Compound, Space group, System, Functional, Remark, Result
the reaction N2H4* + F* → NH2NH* + HF* on Ir(100), -, -, rev-vdW-DF2, -, "N–H distance in the transition state, breaking bond 2.37 Å; H-F bond length in the transition state (forming bond) 0.95 Å; TS imaginary mode frequency with a frozen slab (absolute value) 326 1/cm; transition-state net Bader charge of the adsorbate -0.12 e; zero-point energy contribution to the forward activation barrier -0.11 eV"
unsupported (101) nanosheet comprising 6 cationic layers of orthorhombic Pca21-ZrO2, -, "polar axis: c, supercell: 1×2, negative-to-positive face transfer: 1 O²⁻ per 74 Å²", r²SCAN on r²SCAN+rVV10 geometries, not checked against measurements, vacuum level offset ΔE_vac (positive polar face minus negative polar face) 0.25 eV
4H-silicon carbide, "P6_3mc, #186", "C-site Re, rhenium shifted off the quasicubic carbon position in the 4H phase, relaxed geometry, net charge +1, 2 unpaired electrons", PBEsol (partly with r²SCAN force constants) + T-matrix, "not checked against measurements; the defect's scattering is probably a little low; a charged defect's resonance can depend on the cell's size; leaves out scattering by the defect's spin or reorientation; from a small supercell, whose images affect the defect strongly", "frequency of the lowest phonon-scattering resonance, sharp or broad, determined from scattering phase shifts 3.3 THz"
dimerized (100) surface of Si0.5Ge0.5 with (2×1) periodicity and one chlorine atom adsorbed on each dimer atom, -, "C atom (in C5H5; bonded to 2 C, and to Si of the surface) of reacted MgCp2 (turned into C10H10ClMg (with Cl from the slab, on Cl and Si)), 0.82 nm⁻² coverage", PBEsol ΔSCF on r²SCAN+rVV10 geometries, "its lab check passed, but had no case like this; one random arrangement of the alloy; other products may be lower; less sure, as electrons probably drifted into a level that the hole pulls down", "C 1s binding energy (referenced to the vacuum level of the adsorbate-free surface, calibrated to one measured line) 289.35 eV"
monoclinic (P21/c) HfO2 with Y on 6.25% of the cation sites and W on 3.12% of the cation sites, -, "stress-free, one quasi-random Hf29Y2WO64 cell", r²SCAN+rVV10, -, crystal density 9.871 g/cc; effective polar optical phonon frequency 339 1/cm
the reaction SiH2Cl2* → SiHCl2* + H* on Si-terminated NbSi2(10-12) precovered with 6.5 Br per nm², -, 1.53 nm² cell, RPBE//rev-vdW-DF2, not checked against measurements; the surface itself rearranges; an adsorbed state may be short-lived, reaction energy for separately adsorbed reactants and products 1.18 eV
surface reaction cyclo[C(CH2CH3)(SiCl)CHCHCHCH](ads) → cyclo[C(CH2CH3)(Si)CHCHCHCH](ads) + Cl(ads) on CoSi2(110) with mixed Co/Si termination, -, -, harmonic transition-state theory on rev-vdW-DF2, this method missed its lab check on barriers, "log10 kf(200 °C) in s⁻¹ 8.3; log10 kf(300 °C) in s⁻¹ 9.2; log10 kf(400 °C) in s⁻¹ 9.9; lg(k_rev/s⁻¹) at 300 °C, site-normalised, unit coverages 8.6"
anatase TiO2 supercell of 16 formula units with 1 Mg and 2 Sb substituting for Ti, -, "most stable of the configurations tested, unstressed C2 structure, axes as in ideal anatase with a ≤ b, single-domain constant-strain values at 0 K", LDA, the same calculation in r2SCAN+rVV10 missed its lab check, "differential permittivity along b averaged over fields from −1 to +1 MV/cm 40.6; field-induced polarization at 1 MV/cm along the b axis, for the stiffer field polarity 3.50 μC cm⁻²; energy storage density at 1 MV/cm along b, in the stiffer direction 1.74 J/cm³; change in polarization on applying 1 MV/cm along the softer of the ±b directions 3.51 μC cm⁻²; stored energy density at 1 MV/cm along the b axis for the softer field polarity 1.75 J/cm³"